Computed values

We ran r2SCAN+rVV10 on initially bare Cu(110), after adsorbing 8.4 Br per nm² (0.72 nm² cell) (remark: from a provisional projection) and found that its mean ICOHP of the intact back bonds to Cu before the modification (surface Cu bonded to 1 Br of the added atoms) is -0.93 eV and its mean ICOHP of the intact back bonds to Cu after the modification (surface Cu bonded to 1 Br of the added atoms) is -0.80 eV.